Simulation summary

Crystal & Case & Theory & Remark & E(layer 4) − E(layer 6) [eV] \\
\hline
clean InN(0001)-2×2 with In adatoms & neutral Sb atom on N's site, 1.30 nm² cell & r2SCAN+rVV10 & this method missed its lab check; includes a rearrangement of the surface & -0.51 \\
clean InN(0001)-2×2 with In adatoms & neutral P atom on N's site, 1.30 nm² cell & r2SCAN+rVV10 & this method missed its lab check; includes a rearrangement of the surface & -0.19 \\